Computed values

r2SCAN gives AgCuPS$_4$ (space group I$\bar{4}$) (-1.5% biaxial strain in the (001) plane) a strain perpendicular to the (001) plane of 2.279 %.
r2SCAN predicts that La2P (space group I4/mmm) (-0.75% biaxial strain in the (001) plane) has a strain perpendicular to the (001) plane of 0.471 %.
r2SCAN gives CoRhSi$_2$Sr$_2$ (space group P$\bar{4}$m2) (+1.2% biaxial strain in the (001) plane) a strain perpendicular to the (001) plane of -1.330 %.
PBEsol gives lithium cyanamide (Li$_2$CN$_2$) (space group I4/mmm) (-0.5% biaxial strain in the (001) plane) a strain perpendicular to the (001) plane of 0.313 %.
r2SCAN predicts that ordered AgAl$_{0.5}$Ga$_{0.5}$Se$_2$ (space group I$\bar{4}$) (+0.8% biaxial strain in the (001) plane) has a strain perpendicular to the (001) plane of -1.229 %.
HSE06 predicts that chalcopyrite zinc tin arsenide (space group I$\bar{4}$2d) (-1.5% biaxial strain in the (001) plane) has a strain perpendicular to the (001) plane of 1.449 %.
r2SCAN gives AgSc$_4$Zr (space group P4/mmm) (+0.8% biaxial strain in the (001) plane) a strain perpendicular to the (001) plane of -0.930 %.
r2SCAN gives SnGe3Pb6 (space group I-4m2) (-1.5% biaxial strain in the (001) plane) a strain perpendicular to the (001) plane of 1.740 %.
r2SCAN gives AuRhTa (space group I4mm) (-1.2% biaxial strain in the (001) plane) a strain perpendicular to the (001) plane of 1.238 %.
r2SCAN gives Nb5Ru (space group P4/mmm) (+1% biaxial strain in the (001) plane) a strain perpendicular to the (001) plane of -0.852 %.
r2SCAN predicts that GePd$_2$ (space group P4/nmm) (-2.4% biaxial strain in the (001) plane) has a strain perpendicular to the (001) plane of 2.027 %.
r2SCAN gives FePTa$_4$ (space group P4/mcc) (+1.2% biaxial strain in the (001) plane) a strain perpendicular to the (001) plane of -0.971 %.
PBEsol predicts that AlFeSn (space group I4mm) (+2.25% biaxial strain in the (001) plane) has a strain perpendicular to the (001) plane of -2.564 %.
r2SCAN+D3(BJ) predicts that MgO$_6$Sn$_5$ (space group P4mm) (+1% biaxial strain in the (001) plane) has a strain perpendicular to the (001) plane of -0.904 %.
PBEsol predicts that Co$_2$Ge$_2$U (space group I4/mmm) (+1.6% biaxial strain in the (001) plane) has a strain perpendicular to the (001) plane of -1.861 %.
HSE06 predicts that SnHgZn2S4 (space group I-42m) (-2% biaxial strain in the (001) plane) has a strain perpendicular to the (001) plane of 2.448 %.
HSE06 predicts that F$_6$MgMnRb$_2$ (space group P4/mmm) (+1.5% biaxial strain in the (001) plane) (remark: not the ground state) has a strain perpendicular to the (001) plane of -1.066 %.
r2SCAN predicts that SbSrZr (space group I4/mmm) (+2.4% biaxial strain in the (001) plane) has a strain perpendicular to the (001) plane of -2.027 %.
r2SCAN predicts that Pt$_3$Sc$_4$Zn (space group P4/mmm) (+1.6% biaxial strain in the (001) plane) has a strain perpendicular to the (001) plane of -1.648 %.
PBEsol predicts that CoCuPt$_4$Ru$_2$ (space group P4/mmm) (-0.5% biaxial strain in the (001) plane) has a strain perpendicular to the (001) plane of 0.544 %.
HSE06 gives Be$_2$Cd$_3$SSe$_4$ (space group I$\bar{4}$m2) (+1.5% biaxial strain in the (001) plane) a strain perpendicular to the (001) plane of -1.602 %.
PBEsol predicts that Pd9NiAg2 (space group P4/mmm) (-2% biaxial strain in the (001) plane) has a strain perpendicular to the (001) plane of 2.838 %.
HSE06+D3 gives C16H24Cl2N2O4 (space group P-1) (+2% biaxial strain in the (001) plane) a strain perpendicular to the (001) plane of -1.970 %.
PBEsol predicts that Co$_2$Fe$_3$Mn$_3$Ni$_2$ (space group P4mm) (-1.5% biaxial strain in the (001) plane) (remark: doubtful) has a strain perpendicular to the (001) plane of 1.334 %.